[hybrid DFT (HSE06)] BN (F-43m), Ni on B's site, charge -1, spin 1, about Cs symmetry, nucleus: Ni with 4 N at 1.81 to 1.82 Å, part of the defect and with the most spin (remark: transition-metal guests' couplings missed their lab check; much of the isotropic part may be the PAW potential's error; the orbital term is left out, and may be large): smallest-magnitude principal value of the ⁶¹Ni hyperfine tensor = 14.1 MHz, ⁶¹Ni A-tensor principal value (middle by magnitude) = 28.8 MHz, largest-magnitude eigenvalue of the nickel-61 hyperfine coupling tensor = 82.8 MHz, core-polarization contribution to the ⁶¹Ni isotropic hyperfine coupling constant = 68.4 MHz